B-doped WSi₂(110)/Si(001) interface (B on Si site), 1.12 x 10^14 cm^-2 | hybrid DFT (HSE06) (remark: an idealized interface; the same calculation in r2SCAN failed its lab check) | electron barrier 0.76 eV | hole barrier 0.39 eV
Cmcm ZrSi(001) on R3m GeTe(11-20) | r²SCAN+rVV10 with HSE06 band edges (remark: this method failed a lab check: a barrier's change between two metals on one substrate) | electron barrier 0.67 eV
tetragonal TaAs(001) contact on orthorhombic GeS(100) | r²SCAN+rVV10 with HSE06 band edges (remark: this method failed a lab check: a barrier's change between two metals on one substrate) | electron barrier 0.44 eV | hole barrier 1.25 eV
HfRu on top of AlGaN₂(0001̄) | r²SCAN with HSE06 band edges (remark: this method failed its lab check) | electron barrier 1.49 eV | hole barrier 2.69 eV
monoclinic Pd₇Se₂(001) contact on perovskite CaSnO₃(010) | r²SCAN+rVV10 with HSE06 band edges (remark: this method failed a lab check: a barrier's change between two metals on one substrate) | electron barrier 1.72 eV | hole barrier 2.48 eV
Zn(0001) on tetragonal zirconia-structured ZrO₂(101) | r²SCAN+rVV10 with HSE06 band edges | electron barrier 1.41 eV
WIr₃ on top of F-terminated diamond(100) | r²SCAN with HSE06 band edges (remark: this method failed its lab check) | electron barrier 1.61 eV | hole barrier 3.69 eV
P21/m TaSe3(10-1) on I41/a SrAu2O4(100) | r²SCAN+rVV10 with HSE06 band edges (remark: this method failed a lab check: a barrier's change between two metals on one substrate) | electron barrier 1.64 eV | hole barrier 1.49 eV